DFT results

HfSeO, 2D sheet, both in-plane lattice constants changed by +2%
functional: PBEsol
average nearest-neighbour interatomic distance: 2.314 Å
geometric thickness (center to center of the outermost atoms): 2.477 Å
shortest Hf–neighbor distance in the first coordination shell: 2.151 Å
longest Hf bond length in the first coordination shell: 2.151 Å

LaI2, sheet, +3.2% biaxial strain in its plane
functional: PBEsol
average nearest-neighbour interatomic distance: 3.372 Å
geometric thickness (center to center of the outermost atoms): 3.667 Å
shortest I–neighbor distance in the first coordination shell: 3.372 Å
longest I bond length in the first coordination shell: 4.002 Å

ordered Ta0.5Nb0.5C in R-3m, No. 166, +3.6% equibiaxial strain in (0001), other strain components zero
functional: PBE
average nearest-neighbour interatomic distance: 2.289 Å
shortest Ta–neighbor distance in the first coordination shell: 2.283 Å
longest Ta bond length in the first coordination shell: 2.283 Å

CdZn5S6 in P3m1, +3% biaxial strain in the (0001) plane, other dimensions held
functional: PBEsol
average nearest-neighbour interatomic distance: 2.367 Å
shortest Zn–neighbor distance in the first coordination shell: 2.344 Å
longest Zn bond length in the first coordination shell: 2.392 Å

sodium lanthanum titanate (NaLaTi2O6) in Fm-3m, No. 225, at the lattice parameters of NaLaHf2O6
functional: r2SCAN
average nearest-neighbour interatomic distance: 2.207 Å
mean distance between the titanium site and the 6 closest atoms: 2.038 Å

B20 CoSi in P213, +1.5% shear strain between [001] and [110]
functional: PBE
average nearest-neighbour interatomic distance: 2.316 Å
shortest Co–neighbor distance in the first coordination shell: 2.303 Å
longest Co bond length in the first coordination shell: 2.749 Å

lithium indium double tungstate (LiInW2O8) in C2/c, No. 15, sheared by +1.5% between the [100] and [010] axes
functional: PBEsol
average nearest-neighbour interatomic distance: 1.887 Å
shortest W–neighbor distance in the first coordination shell: 1.794 Å
longest W bond length in the first coordination shell: 2.184 Å

CaPb3I8, sheet, +3% biaxial strain in its plane
functional: PBE
average nearest-neighbour interatomic distance: 3.238 Å
geometric thickness (center to center of the outermost atoms): 3.582 Å
shortest Pb–neighbor distance in the first coordination shell: 3.294 Å
longest Pb bond length in the first coordination shell: 3.299 Å

V3HfSi4 in Pmm2, No. 25, +2% equibiaxial strain in (100), other strain components zero
functional: PBE
average nearest-neighbour interatomic distance: 2.586 Å
shortest V–neighbor distance in the first coordination shell: 2.528 Å
longest V bond length in the first coordination shell: 3.161 Å

GaY4N5 in R-3m, No. 166, at the lattice parameters of Sc4GaN5
functional: PBEsol
average nearest-neighbour interatomic distance: 2.197 Å
mean distance between the yttrium site and the 6 closest atoms: 2.247 Å

tin(II) selenide (SnSe), 2D sheet, both in-plane lattice constants changed by +1%
functional: PBEsol
average nearest-neighbour interatomic distance: 2.679 Å
geometric thickness (center to center of the outermost atoms): 2.690 Å
shortest Sn–neighbor distance in the first coordination shell: 2.679 Å

ScGaO3 in R3, No. 146, at the lattice parameters of GaAlO3
functional: PBEsol
average nearest-neighbour interatomic distance: 1.890 Å
mean distance between the scandium site and the 6 closest atoms: 2.042 Å

Ni2MgO4 in Fddd, No. 70, at the lattice parameters of MgMn2O4
functional: PBE
average nearest-neighbour interatomic distance: 1.939 Å
mean distance between the nickel site and the 4 closest atoms: 1.920 Å

InCuSSe in Pmm2, No. 25, [100] axis strained by -2.25%, remaining dimensions unchanged
functional: PBEsol
average nearest-neighbour interatomic distance: 2.353 Å
shortest Se–neighbor distance in the first coordination shell: 2.396 Å
longest Se bond length in the first coordination shell: 2.575 Å

Ba3NAs in Pm-3m, No. 221, [111] axis strained by +1%, remaining dimensions unchanged
functional: r2SCAN
average nearest-neighbour interatomic distance: 2.938 Å
shortest As–neighbor distance in the first coordination shell: 3.827 Å
longest As bond length in the first coordination shell: 3.853 Å

Pt2Cu2Al in I4/mmm, on the lattice of Co2Cu2Al
functional: PBE
average nearest-neighbour interatomic distance: 2.417 Å
mean distance between the platinum site and the 8 closest atoms: 2.517 Å